Crystal, Symmetry, Case, Theory, Remark, Result, expt.
NbRuPtPd, "Pmmm, No. 47", -, SCAN, doubtful: it includes the strain energy of another functional's geometry, energy of formation -0.52 eV/atom, -
Au₂GeSb, "R-3m, No. 166", -, optB88-vdW, doubtful: it includes the strain energy of another functional's geometry, energy of formation 0.01 eV/atom, -
SrMgZn₂Ge₂, "P-3m1, No. 164", "-2.4% (0001) biaxial strain, out-of-plane dimension fixed", r2SCAN, without LO-TO splitting, top optical phonon 254 cm-1, -
BaIrSnO₆, "P312, No. 149", -, r2SCAN, not the ground state, net moment 0.33 μB/atom, -
Mg2Hg2S3Te, Cmmm, -, AM05, -, volume 21.6 Å³/atom, -
orthorhombic germanium monosulfide, -, "ε_[001] = +1.6%, uniaxial", HSE06, -, calculated band gap 1.68 eV, unstrained GeS (Pnma): band gap = 1.6 eV
PdTeSe, P21/c, +0.8% uniaxial strain along [010], LDA, -, density of states within about 0.4 eV of the Fermi level 0.528 states/eV per atom, -
PtAl4, R-3m, -, PBEsol, -, density of states within about 0.2 eV of the Fermi level 0.385 states/eV per atom, -
Zr2RuIn, P4/mmm, -, revTPSS, -, density of states within about 0.2 eV of the Fermi level 0.825 states/eV per atom; mean Fermi velocity 2.777 10⁵ m/s, -
Fe₅Ga, "C2/m, No. 12", "ε_[010] = +2.4%, uniaxial", r2SCAN, -, lattice constant a 8.478 Å; lattice constant b 4.174 Å; lattice constant c 5.003 Å; density 7.979 g/cm³; mean distance to the nearest neighbour 2.461 Å; shortest distance from Fe to its first shell of neighbours 2.450 Å, -
VNi₂Si₃, "P-4m2, No. 115", -, r2SCAN, -, lowest optical phonon at the zone centre (negative if imaginary) 174.2 cm⁻¹, -
MgSnBr₆, "R-3, No. 148", +3% (0001) biaxial strain, HSE06, -, calculated band gap 2.22 eV, -
Au₃PS₄, "Pmn2₁, No. 31", -, OFR2, doubtful: it relaxed to a cell whose proportions differ from the given one's by over 8%, volume 22.6 Å³/atom, -
Rb₄SeTe, "P4/mmm, No. 123", -, PET-MAD-S 1.6 (machine-learned potential), -, elastic constant C44 5.40 GPa; Poisson's ratio (Hill average) 0.298; longitudinal speed of sound in a polycrystal 2.611 km/s; transverse speed of sound in a polycrystal 1.401 km/s; elastic Debye temperature 128.9 K, -
AgInSnTe4, I-4, -, SCAN, doubtful: it includes the strain energy of another functional's geometry, energy of formation -0.23 eV/atom, -
BeHg3S4, I-42m, -, WC, -, energy of formation -0.38 eV/atom, -